Simulation summary

revPBE gives a (0 0 1)-oriented surface of NaCl-type yttrium monoantimonide (9.3 Å thick) (remark: doubtful: it includes the strain energy of another functional's geometry) a specific surface energy of 0.47 J/m^2.
HSEsol predicts that a neutral vacant Ge site (site 1 of 2) in a sheet of GeAsSe (24-atom simulation cell) has an E_vac − E_CBM of 4.12 eV.
DFT-LDA gives a neutral vacant Na site (site 1 of 2) in Na2H6SeSO10 (P1, No. 1) (vs. pure elements, 40 atoms/cell) (remark: doubtful: it includes the strain energy of another functional's geometry) a formation enthalpy of 6.03 eV.
r²SCAN gives a (0 1 0)-oriented surface of CsNC (Amm2, No. 38) (8.6 Å thick) a calculated direct band gap of 5.394 eV.
GGA-PBE gives a (11-20)-oriented surface of ScGaN2 (P3m1, No. 156) (5.1 Å thick) an E_vac − E_CBM of 2.92 eV.
r²SCAN gives Pb2HfTiO6 (P4mm) (remark: doubtful: it includes the strain energy of another functional's geometry) a formation energy from the elements of -2.72 eV atom⁻¹.
GGA-PBE predicts that Cs3OBr (Pm-3m, No. 221) has a volume of 40.8 Å³/atom.
GGA-PBE gives a (10-10)-oriented surface of AgAl (P-3m1, No. 164) (10.3 Å thick) (remark: doubtful) a density of states within about 0.2 eV of the Fermi energy of 0.394 states/eV per atom.
PBE0@PBE predicts that a (10-10)-oriented surface of w-boron nitride (P6_3mc, No. 186) (13.3 Å thick) has an ionisation energy of 7.69 eV.
HSE06@PBE predicts that a sheet of PbSnO2 (P4mm) (3 layers) has a calculated direct band gap of 1.024 eV.
r²SCAN predicts that a neutral Cu interstitial in Si4CGe3 (Cm) (32-atom cell, from the pure elements) has a formation enthalpy of 0.54 eV.
rev-vdW-DF2 gives Cl at the Te position in Hf2S2SeTe (P3m1, No. 156) (sublattice concentration 1/4) (remark: doubtful: it includes the strain energy of another functional's geometry) a substitution energy of -1.23 eV.